DFT results

crystal & symmetry & method & remark & result \\
\hline
BST50 (BaSrTi$_2$O$_6$) & P4/mmm & TASK & - & effective mass of electrons 0.67 m_0 \\
Cr$_2$SeTe & P3m1 & DFT (PBE) & not the ground state & E$_f$ -0.10 eV atom⁻¹ \\